Simulation summary

initially bare HfO2(-111) (monoclinic phase) + 3.1 HF/nm² adsorbed, 1.31 nm² slab cell by HSE06//r2SCAN+rVV10 (remark: a rebuilt layer, which a real surface needn't reach) -> shift of the vacuum level from the unmodified surface, relative to the potential deep in the slab 0.43 eV